compound & system & theory & remark & result \\
\hline
amorphous SiO$_{2}$ at a free-OH density of 1.4 nm⁻² & ligand transfer O* + SF4 → O-SF3* + F*, which hands F to a top Si atom (originally bonded to 4 O), 1.45 nm² surface cell & HSE06-D3(BJ)//r2SCAN+rVV10 & not checked against measurements; one patch of a glass that a learned potential made; the site is in a strained three-membered ring; the surface is metastable, as it has a lower form & adsorption energy before reaction (negative if bound) -0.45 eV \\
Si(001)-(2×1) with H on the surrounding sites and one As atom in the nearest non-bonded equivalent top-layer site & reaction Ge2H6(g) → GeH3* + GeH3* (dissociative adsorption) at the two atoms of one dimer (bare Si and bare Si), no hydrogen adsorbed on arsenic, 2.36 nm^2 supercell & rev-vdW-DF2//r2SCAN+rVV10 & not checked against measurements & adsorption energy before reaction (negative if bound) -0.54 eV; reaction energy ΔE, separated reactants → product -2.49 eV \\
CuCl2(001) & ligand transfer Cl* + HCOOH → HCOO* + HCl, which hands HCOO to a top Cu atom (originally bonded to 4 Cl), 1.67 nm² cell & r2SCAN+rVV10 & not checked against measurements; a lower magnetic state may exist & adsorption energy before reaction (negative if bound) -0.23 eV; ΔE (separated reactants → separated products) 0.66 eV; energy change from the separated reactants to the products as adsorbed, desorption not included 0.46 eV; product desorption energy 0.20 eV \\
adsorbate-free Ge(001)-(2×1) & reaction Ge2H6(g) → GeH3* + GeH3* (dissociative adsorption; the two halves go to facing atoms of two dimer rows) at whichever two nearby dimer atoms give the lowest path (bare Ge and bare Ge), 2.56 nm² surface cell & rev-vdW-DF2//r2SCAN+rVV10 & not checked against measurements & adsorption energy before reaction (negative if bound) -0.50 eV; reaction energy ΔE, separated reactants → product -1.24 eV; product energy referenced to the separated reactants, at the energetically preferred site found -1.61 eV \\
otherwise H-passivated Si(001)-2×1 surface & reaction SiH2Cl2(g) → SiHCl2* + H* (dissociative adsorption; SiHCl2 goes to the Ge atom and H to the Si atom) at the two atoms of one dimer (bare Si and bare Ge), 2.36 nm² surface cell & HSE06-D3(BJ)//r2SCAN+rVV10 & not checked against measurements & adsorption energy before reaction (negative if bound) -0.52 eV; reaction energy ΔE, separated reactants → product -2.36 eV \\
Si(100)-(2×1):F with one F per dimer atom & etch step (*Si)2(*SiF)SiF + CF2(g) → (*Si)2SiF-CF2-*SiF (CF2 inserting into the Si-Si dimer bond), 1.18 nm² surface cell & HSE06-D3(BJ)//r2SCAN+rVV10 & not checked against measurements & reactant adsorption energy (negative if bound) -0.27 eV; ΔE (separated reactants → product) -2.51 eV \\
a-HfO$_{2}$ surface, F surface density 6.7 nm⁻² & ligand transfer F* + NbCl5 → Cl* + NbFCl4, which hands Cl to a top Hf atom (originally bonded to 5 F and 1 O), 1.19 nm² surface cell & ωB97M-V//r2SCAN+rVV10 & not checked against measurements; one patch of a glass that a learned potential made; the surface is metastable, as it has a lower form & adsorption energy before reaction (negative if bound) -1.66 eV; energy change from the separated reactants to the products as adsorbed, desorption not included -0.98 eV \\
bare anatase TiO2(101) & etch step SF6(g) → F (on 1 Ti) + SF5 (on 1 O) (SF6 breaking its S-F bond), 1.16 nm² cell & rev-vdW-DF2//r2SCAN+rVV10 & not checked against measurements & adsorption energy before reaction (negative if bound) -0.23 eV; ΔE$_{rxn}$ (separated reactants → product) -1.05 eV \\
β-Si$_{3}$N$_{4}$(0001) bearing 6.0 NH$_{2}$ groups and 6.0 NH groups per nm² & reaction N-Si(SiCl3)Cl2* + H → N-Si(SiCl3)Cl* + HCl (ligand's removal by a hydrogen atom; following N-H* + Si2Cl6 → N-Si(SiCl3)Cl2* + HCl; the grafted Si is bonded to one NH of the surface; SiCl3 = trichlorosilyl), 1.50 nm² surface cell & ωB97M-V//r2SCAN+rVV10 with a CCSD(T) cluster correction & not checked against measurements & adsorption energy before reaction (negative if bound) 0.03 eV; energy of the separated products relative to the separated reactants 0.17 eV; E$_{rxn}$ with the gaseous product still adsorbed, relative to the separated reactants 0.02 eV; desorption energy of the gaseous product 0.15 eV \\
otherwise clean GaN(10$\bar{1}$0) surface & reaction N2H4(g) + H* → N2H3* + H2(g) (exchange with a surface group; the molecule's H atom bonds to the surface group's H atom, and the rest of the molecule stays on the surface) at a surface Ga atom, 1.32 nm² surface cell & RPBE//r2SCAN+rVV10 & not checked against measurements & adsorption energy before reaction (negative if bound) -1.23 eV; energy of the separated products relative to the separated reactants -0.59 eV; E$_{rxn}$ with the gaseous product still adsorbed, relative to the separated reactants -0.55 eV; desorption energy of the gaseous product -0.05 eV \\
AlN(10$\bar{1}$0) surface with one terminal Al-F bond per top-layer Al and one terminal N-H bond per top-layer N & etch step *AlF + HCl(g) → *AlF-Cl + H (on 1 N) (HCl splitting its H-Cl bond), 0.93 nm² surface cell & r2SCAN+rVV10 & not checked against measurements & reactant adsorption energy (negative if bound) -0.45 eV; ΔE (separated reactants → product) 0.51 eV \\
H-covered diamond(111) & reaction H(g) + H* → H2(g) (abstraction by a radical) at a surface C atom, 0.88 nm² surface cell & r2SCAN+rVV10 & not checked against measurements & adsorption energy before reaction (negative if bound) -0.12 eV; energy of the separated products relative to the separated reactants -0.27 eV; E$_{rxn}$ with the gaseous product still adsorbed, relative to the separated reactants -0.34 eV; desorption energy of the gaseous product 0.07 eV \\
4H-SiC(000$\bar{1}$) with H on all other sites & reaction SiHCl(g) → SiHCl* (addition to dangling bonds; the Si atom bridges the two sites) at two neighbouring top atoms (bare C and bare C), 0.98 nm² surface cell & ωB97M-V//r2SCAN+rVV10 & not checked against measurements; one of the step's bonds has already formed & adsorption energy before reaction (negative if bound) -3.05 eV \\
OH-covered a-Ta$_{2}$O$_{5}$ with 4.7 OH nm⁻² & reaction O-H* + AlMe2Cl → O-AlMeCl* + CH4 (first ligand exchange), 1.27 nm² surface cell & r2SCAN+rVV10 & not checked against measurements; one patch of a glass that a learned potential made; other bonds change too & adsorption energy before reaction (negative if bound) -2.28 eV \\
hydroxylated β-Ga$_{2}$O$_{3}$(010) with 5.8 terminal and 5.8 bridging OH/nm² & reaction O-GaMe2* + H2O → O-GaMe(OH)* + CH4 (co-reactant's ligand exchange; following O-H* + GaMe3 → O-GaMe2* + CH4; the grafted Ga is bonded to one O and one OH of the surface), 1.37 nm² surface cell & rev-vdW-DF2//r2SCAN+rVV10 & not checked against measurements & adsorption energy before reaction (negative if bound) -0.76 eV; energy of the separated products relative to the separated reactants -1.03 eV; energy of the separated products relative to the separated reactants, at the best site found -1.60 eV; E$_{rxn}$ with the gaseous product still adsorbed, relative to the separated reactants -1.14 eV; desorption energy of the gaseous product 0.10 eV \\
InF$_{3}$(01$\bar{1}$2) & ligand transfer F* + BCl3 → Cl* + BFCl2, which hands Cl to a top In atom (originally bonded to 6 F; already with 1 Cl in place of as many F), 1.17 nm² surface cell & rev-vdW-DF2//r2SCAN+rVV10 & not checked against measurements & adsorption energy before reaction (negative if bound) -1.10 eV; ΔE (separated reactants → separated products) -0.59 eV; energy change from the separated reactants to the products as adsorbed, desorption not included -1.85 eV; product desorption energy 1.25 eV \\
hydroxylated wurtzite ZnO(10-10), with 3.0 terminal OH, 3.0 bridging OH and 3.0 H2O per nm² & reaction O-H* + TiCl4 → O-TiCl3* + HCl (first ligand exchange), 1.34 nm² cell & rev-vdW-DF2//r2SCAN+rVV10 & not checked against measurements; other bonds change too & adsorption energy before reaction (negative if bound) -1.17 eV; energy of the separated products relative to the separated reactants -0.64 eV; E$_{rxn}$ with the gaseous product still adsorbed, relative to the separated reactants -1.04 eV; desorption energy of the gaseous product 0.40 eV \\
hydroxylated cubic bixbyite In$_{2}$O$_{3}$(111) with 3.4 bridging OH groups per nm² & reaction O-H* + ZnCl2 → O-ZnCl* + HCl (first ligand exchange), 1.78 nm² surface cell & HSE06-D3(BJ)//r2SCAN+rVV10 & not checked against measurements & adsorption energy before reaction (negative if bound) -2.59 eV; energy of the separated products relative to the separated reactants -0.16 eV; E$_{rxn}$ with the gaseous product still adsorbed, relative to the separated reactants -0.39 eV; desorption energy of the gaseous product 0.23 eV \\
adsorbate-free Ge$_{0.875}$Sn$_{0.125}$(001)-(2×1) with its in-plane lattice constrained to that of Ge (−1.9%) & reaction Si2H6(g) → Si2H5* + H* (dissociative adsorption) at the two atoms of one dimer (bare Ge and bare Ge), 2.56 nm² surface cell & rev-vdW-DF2//r2SCAN+rVV10 & not checked against measurements; one random arrangement of the alloy & adsorption energy before reaction (negative if bound) -0.44 eV; reaction energy ΔE, separated reactants → product -1.32 eV \\
AlOF in the amorphous phase & ligand transfer F* + TiCl4 → Cl* + TiFCl3, which hands Cl to a top Al atom (originally bonded to 4 F and 2 O), 1.39 nm² surface cell & rev-vdW-DF2//r2SCAN+rVV10 & not checked against measurements; one site of one small amorphous model; the starting site has a lower form & adsorption energy before reaction (negative if bound) -1.24 eV; energy change from the separated reactants to the products as adsorbed, desorption not included -0.22 eV; reaction energy with the surface in its lowest-energy configuration found, separated reactants to separated products 0.11 eV \\
MgCl$_{2}$(10$\bar{1}$4) & ligand transfer Cl* + HCOOH → HCOO* + HCl, which hands HCOO to a top Mg atom (originally bonded to 5 Cl), 1.56 nm² surface cell & ωB97M-V//r2SCAN+rVV10 & not checked against measurements & adsorption energy before reaction (negative if bound) -1.05 eV; ΔE (separated reactants → separated products) 0.02 eV; energy change from the separated reactants to the products as adsorbed, desorption not included -0.39 eV; product desorption energy 0.40 eV; reaction energy with the surface in its lowest-energy configuration found, separated reactants to separated products -0.17 eV \\
Si(001) 2×1 surface, H-terminated away from the reaction site, with one Sn atom immediately beneath the site & reaction SiHCl3(g) → SiHCl2* + Cl* (dissociative adsorption) at the two atoms of one dimer (bare Si and bare Si), 2.36 nm² surface cell & rev-vdW-DF2//r2SCAN+rVV10 & not checked against measurements & adsorption energy before reaction (negative if bound) -0.39 eV; reaction energy ΔE, separated reactants → product -2.25 eV \\
AlF$_{3}$ in the amorphous phase & ligand transfer F* + Si(CH3)4 → CH3* + SiF(CH3)3, which hands CH3 to a top Al atom (originally bonded to 5 F), 1.39 nm² surface cell & rev-vdW-DF2//r2SCAN+rVV10 & not checked against measurements; one site of one small amorphous model & adsorption energy before reaction (negative if bound) -0.56 eV; ΔE (separated reactants → separated products) 0.22 eV; energy change from the separated reactants to the products as adsorbed, desorption not included -0.05 eV; product desorption energy 0.27 eV \\
adsorbate-free Ge(001)-(2×1) & reaction SiH2Cl2(g) → SiHCl2* + H* (dissociative adsorption; SiHCl2 goes to the Sn atom and H to the Ge atom) at neighbouring atoms of two dimers in one row (bare Ge and bare Sn), 2.56 nm² surface cell & HSE06-D3(BJ)//r2SCAN+rVV10 & not checked against measurements & adsorption energy before reaction (negative if bound) -0.56 eV; reaction energy ΔE, separated reactants → product -1.14 eV \\